Calculated properties

[HSE06 ΔSCF on r2SCAN+rVV10 geometries] clean β-Si3N4(10-10) surface, surface N atom (bonded to 2 Si, and to Zn of the adsorbate; level with the adsorbate-free surface's top heavy atom; one of 2 alike) beside reacted ZnEt2 (split into C2H5Zn (on N) and C2H5 (on Si)), coverage 0.76 × 10¹⁴ cm⁻² (remark: its lab check passed, but had no case like this; other products may be lower): EB(N 1s) (adsorbate-free surface E_vac = 0, calibrated to one experimental line) = 401.93 eV, N 1s binding energy shift relative to the substrate peak = -1.66 eV
[PBEsol ΔSCF on r2SCAN+rVV10 geometries] α-cristobalite SiO2(101) surface with 4.9 single silanol groups per nm², N atom (in NH; bonded to H, and to O of the surface; accepting an H bond from O) of reacted atomic N (turned into NH (with H from the slab, on O)), coverage 0.61 × 10¹⁴ cm⁻² (remark: its lab check passed, but had no case like this; other products may be lower; less sure, as electrons probably drifted into a level that the hole pulls down; about the mean of a spin-split line): EB(N 1s) (adsorbate-free surface E_vac = 0, calibrated to one experimental line) = 406.75 eV